Simulation summary

When Nb4GaB [Cmcm] is calculated with r²SCAN, the E_f is -0.37 eV/atom. We ran r2SCAN+rVV10 on Zn2GeSe4 [No. 121] and found that its V/N is 24.0 A^3/atom. When SnIn2ZnO6 [No. 146] is calculated with G₀W₀@r2SCAN, the computed minimum direct gap minus fundamental gap from G0W0, excluding exciton binding is 0.06 eV. When Tl2AgLa [No. 139] is calculated with r²SCAN, the E_f is -0.36 eV/atom. We ran r²SCAN on TmMn6Ga2Sn4 [P6/mmm] and found that its E_f is -0.23 eV/atom. We ran HSE06 on TiZr3O8 [No. 121] and found that its E_f is -3.47 eV/atom. We ran r²SCAN on a (10-2) slab of GaZnBaF7 [No. 14] and found that its IP is 8.76 eV. We ran r²SCAN on a (112) slab of strontium thiogallate [No. 70] and found that its IP is 5.64 eV.